First-principles data

crystal; case; theory; remark; energy of the activated complex relative to the reactant in the gas phase [eV]
reaction MoCp2Cl2* → Mo(cyclo[CCHCHCHCH])CpCl2* + H* on Mo(110) precovered with 5.7 CH3 per nm²; 1.75 nm² cell; rev-vdW-DF2; "this method missed its lab check on clean surfaces' barriers; any barrier to entering the layer is left out"; -0.84
the reaction Ru(dmpd)2* → Ru(CH3C(CH)CHC(CH2)CH3)(dmpd)* + H* on Ru(0001) precovered with 5.0 O per nm²; 1.59 nm² cell, dmpd: 2,4-dimethylpentadienyl; rev-vdW-DF2; "this method missed its lab check on clean surfaces' barriers; any barrier to entering the layer is left out"; -0.99
the reaction O2* → 2 O* on Ir(111) precovered with 2.5 Me-amd per nm²; 1.61 nm² cell, Me-amd: N,N'-dimethylacetamidinate; optB88-vdW//rev-vdW-DF2; "the same calculation in rev-vdW-DF2 missed its lab check on clean surfaces' barriers; any barrier to entering the layer is left out"; -1.94